{"compound": "aqueous cleavage of the Ti-N bond of Ti(OOH)(OH)2-NHTi(OH)3 (a cluster model of titanium nitride in peroxide) by HO2⁻ (keeping its O-O bond)", "system": "3 further explicit waters, etchant at 1 mol/L, a path on which the metal first binds the new group", "method": "r2SCAN-D4/SMD//B3LYP-D4", "remark": "this method missed its lab check; includes the metal's uptake of water; the metal may hold too few waters; forms with a further bridge, which can be much lower, were left out", "ΔG_INT4 relative to infinitely separated reactants (bond unbroken, new group other than water bound to the metal), 25 °C [kJ/mol]": -116.0, "fourth transition-state free energy with respect to infinitely separated reactants (titanium–nitrogen bond cleavage, 25 °C) [kJ/mol]": -78.3, "G_rel of the product complex (25 °C, reference: infinitely separated reactants) [kJ/mol]": -162.8}
{"compound": "scission of the Si-N bond of Si(NH₂)(OH)₂-NH₂ (a Si3N4 model cluster) by OH⁻ in aqueous solution", "system": "3 further explicit waters, etchant at 1 mol/L, associative path", "method": "LC-ωPBE-D3(BJ)/SMD//B3LYP-D4", "remark": "this method missed its lab check", "Gibbs free energy change from the separated reactants to the fourth intermediate (an adduct) at 25 °C [kJ/mol]": 8.0, "fourth transition-state free energy with respect to infinitely separated reactants (silicon–nitrogen bond cleavage, 25 °C) [kJ/mol]": 12.3}